Computed values

binary-encounter-Bethe (BEB) theory on G0W0 levels//ωB97X-D3(BJ) gives gaseous W(OH)3 (name: trihydroxotungsten) (remark: not checked against measurements; a ground state's spin is unsure) an electron-impact total ionization cross section (TICS) at 8 eV of 0.0578 Å², an electron-impact total ionization cross section (TICS) at 10 eV of 0.529 Å², an electron-impact total ionization cross section (TICS) at 12 eV of 1.06 Å², an electron-impact total ionization cross section (TICS) at 15 eV of 2.51 Å², an electron-impact total ionization cross section (TICS) at 20 eV of 5.01 Å² and an electron-impact total ionization cross section (TICS) at 30 eV of 8.39 Å². binary-encounter-Bethe (BEB) theory on G0W0 levels//ωB97X-D3(BJ) predicts that gaseous Rh(thd) (name: (2,2,6,6-tetramethyl-3,5-heptanedionato)rhodium) (remark: not checked against measurements; a ground state's spin is unsure; spin-contaminated) has an electron-impact total ionization cross section (TICS) at 8 eV of 0.288 Å², an electron-impact total ionization cross section (TICS) at 10 eV of 1.64 Å², an electron-impact total ionization cross section (TICS) at 12 eV of 3.40 Å², an electron-impact total ionization cross section (TICS) at 15 eV of 7.82 Å², an electron-impact total ionization cross section (TICS) at 20 eV of 16.9 Å² and an electron-impact total ionization cross section (TICS) at 30 eV of 29.6 Å².